F/Si(100)-(2×1) (two F per dimer, one on each atom), one impact of a neutral 50 eV Ar atom, incident along the normal, aimed at a point 0.1 Å from the middle of the widest gap between the top atoms, on a line that passes 1.89 Å from Si 1.2 Å below the top and 0.15 Å from Si 2.5 Å below the top, slab at 0 K, at the moment of the greatest force on the projectile; r2SCAN molecular dynamics (remark: one trajectory, not a mean); force F exerted on the projectile: 68.4 eV/Å; distance from the impinging particle to its closest silicon neighbor: 1.38 Å; projectile kinetic energy: 17.65 eV